{"formula": "fluorinated m-HfO2(-111) slab with 18.3 F atoms per nm² of surface", "case": "surface Hf atom (bonded to 4 F and 4 O; 2.2 Å below the adsorbate-free surface's top heavy atom) beside intact adsorbed MoF6, coverage 0.76 per nm²", "xc": "r²SCAN on r²SCAN+rVV10 geometries", "remark": "the surface is metastable, as it has a lower form; a bond of the surface opens", "Bader charge on Hf in the ground state [e]": 2.73, "Bader charge on core-ionised Hf, counting the hole's positive charge [e]": 2.93}